DFT results

compound  system  theory  remark  energy difference ΔE for Si-site substitution in bulk-like Si, measured from the main interface site [eV]  energy change on moving the solute from the main interface site to a substitutional site in the 6th Si atomic layer [eV]  relative energy (Si site in the 3rd Si atomic layer vs. main interface site) [eV]  energy difference ΔE for Si-site substitution in the first Si atomic layer, measured from the main interface site [eV]  ΔE (substituting for Si in WSi2 atomic layer 2, relative to the main interface site) [eV]  energy for Si-site substitution in the WSi2 interior with respect to the main interfacial site [eV]
WSi2(110)/Si(111) interface with Al substituted for Si  1.95 × 10¹⁴ atoms per square centimeter  DFT (r2SCAN)  the contact is strongly strained; an idealized interface; this method failed its lab check  1.30  1.25  1.03  0.24  0.00  0.39